Simulation summary

Compound & Symmetry & Case & Method & Remark & Result \\
\hline
monoclinic PrGd$_7$Ga$_8$O$_{24}$ & Cm, #8 & - & r²SCAN & - & bulk modulus 195 GPa \\
Rh3BiH & Pm-3m & - & r²SCAN & - & formation energy -0.1 eV per atom \\
Magnéli phase Ti$_8$O$_{15}$ & - & - & r²SCAN & - & density 4.28 g/cm³; energy above competing phases 3 meV/atom; cohesive energy 6.78 eV/atom; states at Fermi level 0.23 per eV per atom \\
cubic Na$_6$CdCl$_8$ & Fm$\bar{3}$m, #225 & - & r²SCAN+rVV10 & - & bulk modulus 25 GPa \\
triclinic Ag$_{24}$Mg$_7$SnF$_{48}$ & P$\bar{1}$, #2 & - & r²SCAN & the magnetic order is undecided & net magnetic moment 0.1 μB per atom \\
tetragonal ordered Mg$_{0.5}$Zn$_{0.5}$S & P$\bar{4}$m2, #115 & - & DD-r²SCANH with spin-orbit coupling & - & calculated band gap 4.7 eV \\
monoclinic BaBe(PO$_4$)F & Cc, #9 & - & r²SCAN & - & depth of the self-trapped hole's level 2.94 eV; hole self-trapping energy 1.26 eV; depth of the level of a hole self-trapped on O 2.94 eV \\
beta-germanium disulfide & P2$_1$/c, #14 & point defect $\mathrm{Cu_{Ge}}$ & the study of a defect (r²SCAN+rVV10, against HSE06's band edges) & - & defect's formation energy in mid-gap, under the growth that favours it 2.10 eV \\